| crystal | method | remark | result |
|---|---|---|---|
| Pb-terminated PbTiO3(100)/Pt(001) interface | r2SCAN+rVV10 with HSE06 band edges | - | n-type Schottky barrier height 1.65 eV |
| BeTe(110) [F-43m]/AlInP2(112) [P-4m2] [zincblende (110)] heterointerface | r2SCAN+rVV10 with HSE06 band edges | - | band offset VBM(BeTe) − VBM(AlInP2) 0.418 eV; band offset CBM(BeTe) − CBM(AlInP2) 0.614 eV |
| P4132 Ta3Al2C(100) on Fm-3m SrO(100) | r2SCAN+rVV10 | this method failed a lab check: work of separation | ideal work of separation 1.81 J/m² |
| SnO2(110) [P42/mnm] covered by ScVO4(100) [I41/amd] | r2SCAN+rVV10 | - | ideal work of separation 1.60 J/m²; shortest nearest-neighbour distance across the interface 2.00 angstrom; potential step due to the interface dipole -0.412 eV |